Simulation summary

Q: What does DFT (PBEsol) give for a neutral Fe vacancy in RuFeS4 (P2/m) (under +1.5% of biaxial strain in the (010) plane (on the ordered crystal's own axes), 24-atom cell, from the pure elements)?
A: The defect formation energy is 3.02 eV.

Task: estimate the DFT (PBEsol) result for Sb substituting for Ge in zinc-blende SiGe (F-43m) (1 in 16).
Answer: lattice constant a 5.577 Å, mean distance from the doped site to its 4 nearest neighbours 2.578 Å and change in volume per atom 1.106 %

Task: estimate the DFT (PBEsol) result for the (100) surface of Au3Bi (Pmmn) (6.8 Å film).
Answer: work function 4.54 eV

Task: estimate the MACE-MPA-0 (machine-learned potential) result for the neutral magnesium vacancy in CsCl-type AuMg (Au-rich case, periodic cell with 32 atoms).
Answer: defect formation energy 0.51 eV